{"compound": "LiVCoAl", "space_group": "F-43m", "system": "+2.4% biaxial strain in the (001) plane", "method": "PET-OMat-S (machine-learned potential)", "energy relative to the unstrained cell [meV/atom]": 10.26, "mean in-plane stress, positive in tension [GPa]": 5.553}
{"compound": "Sc2InN3", "space_group": "P-3m1, no. 164", "system": "uniaxial [0001] strain of +0.5%", "method": "r2SCAN", "energy relative to the unstrained cell [meV/atom]": 0.293, "uniaxial stress, positive in tension [GPa]": 1.851}
{"compound": "Cu4Sn", "space_group": "I4/m, no. 87", "system": "biaxial ε∥ = +1.6%, (001) plane", "method": "r2SCAN", "remark": "doubtful", "energy relative to the unstrained cell [meV/atom]": 1.725}
{"compound": "CsRbCaCl4", "space_group": "I4mm", "system": "+2.4% biaxial strain in the (001) plane", "method": "MS2", "energy relative to the unstrained cell [meV/atom]": 5.714, "mean in-plane stress, positive in tension [GPa]": 0.976}
{"compound": "Mg2ZnCdSe4", "space_group": "Cm, no. 8", "system": "biaxial ε∥ = +1%, (010) plane", "method": "PBEsol", "energy relative to the unstrained cell [meV/atom]": 1.359, "mean in-plane stress, positive in tension [GPa]": 0.850}
{"compound": "β-tellurium trioxide", "system": "biaxial ε∥ = -1.2%, (0001) plane", "method": "PET-OMat-S (machine-learned potential)", "energy relative to the unstrained cell [meV/atom]": 1.220, "mean in-plane stress, positive in tension [GPa]": -1.387}
{"compound": "Sr3Ca3SnS8", "space_group": "R-3m, no. 166", "system": "uniaxial [11-20] strain of +3%", "method": "r2SCAN+D3(BJ)-ATM", "energy relative to the unstrained cell [meV/atom]": 5.196, "uniaxial stress, positive in tension [GPa]": 2.125}
{"compound": "B2NP", "space_group": "P-4m2, no. 115", "system": "biaxial ε∥ = +1.6%, (001) plane", "method": "PBEsol", "energy relative to the unstrained cell [meV/atom]": 6.475, "mean in-plane stress, positive in tension [GPa]": 7.554}
{"compound": "Ti3MoCuNi", "space_group": "I4/mmm, no. 139", "system": "+2% biaxial strain parallel to (110), zero out-of-plane strain", "method": "EAM (force field)", "energy relative to the unstrained cell [meV/atom]": 10.16, "mean in-plane stress, positive in tension [GPa]": 5.093}
{"compound": "Al6P5As", "space_group": "P-4m2, no. 115", "system": "uniaxial [001] strain of -1.6%", "method": "SOGGA11", "energy relative to the unstrained cell [meV/atom]": 1.133, "uniaxial stress, positive in tension [GPa]": -1.049}
{"compound": "FeGa2Te4", "space_group": "P-42m", "system": "-1.2% uniaxial strain along [001]", "method": "PET-OMat-S (machine-learned potential)", "remark": "not the ground state", "energy relative to the unstrained cell [meV/atom]": 0.311, "uniaxial stress, positive in tension [GPa]": -0.269}
{"compound": "alpha-bismuth telluride", "system": "uniaxial [11-20] strain of +3%", "method": "GFN1-xTB (tight binding)", "energy relative to the unstrained cell [meV/atom]": 2.374, "uniaxial stress, positive in tension [GPa]": 0.862}
{"compound": "Zr2Ti2GeSi", "space_group": "P4mm", "system": "+2% biaxial strain in the (001) plane", "method": "PET-OMat-S (machine-learned potential)", "energy relative to the unstrained cell [meV/atom]": 10.45, "mean in-plane stress, positive in tension [GPa]": 4.587}
{"compound": "wurtzite SiGe", "space_group": "P63mc, no. 186", "system": "biaxial ε∥ = +2.4%, (0001) plane", "method": "MS1", "energy relative to the unstrained cell [meV/atom]": 16.21, "mean in-plane stress, positive in tension [GPa]": 4.941}
{"compound": "TiAuGa", "space_group": "F-43m, no. 216", "system": "biaxial ε∥ = -1.2%, (001) plane", "method": "MS2", "energy relative to the unstrained cell [meV/atom]": 2.704, "mean in-plane stress, positive in tension [GPa]": -1.727}
{"compound": "Ta3Mn3Ir3Al2Tl", "space_group": "Imm2, no. 44", "system": "biaxial ε∥ = -2.25%, (001) plane", "method": "PET-OMat-S (machine-learned potential)", "energy relative to the unstrained cell [meV/atom]": 16.77, "mean in-plane stress, positive in tension [GPa]": -7.790}